DFT results

1. a free-standing (100) film of 6 cation layers cut from polar orthorhombic (Pca21) HfO2, polar axis c, with 3 H2O taken up on each face per 25 Å² cell: r2SCAN+rVV10 (remark: not checked against measurements; the bare film is only metastable; some molecules are loosely bound and turn easily; sensitive to the arrangement of H) change in ionisation energy from the bare film (from the bulk band edge, mean of both faces) -1.62 eV
2. slab model of the orthorhombic Pca21 Hf<sub>0.5</sub>Zr<sub>0.5</sub>O<sub>2</sub> (011) surface (free-standing, 12 cation layers), polarization along the c axis, alternating Hf/Zr layers, per 37 Å² surface cell: 3 adsorbed H<sub>2</sub>O per side, 1 H⁺ moved from the positive to the negative side: r2SCAN+rVV10 (remark: not checked against measurements; the bare film is only metastable; some molecules are loosely bound and turn easily; sensitive to the arrangement of H) change in ionisation energy from the bare film (from the bulk band edge, mean of both faces) -0.18 eV
3. a free-standing (110) film of 10 cation layers cut from zinc blende (F-43m) GaN, indexed on a 4.5 × 4.5 × 4.5 Å cell, 2×2 cell, with 3 H2O taken up on each face per 57 Å² cell: one-shot HSE06 on r2SCAN+rVV10 orbitals and geometries (remark: not checked against measurements; sensitive to the arrangement of H) change in ionisation energy from the bare film (from the bulk band edge, mean of both faces) -0.24 eV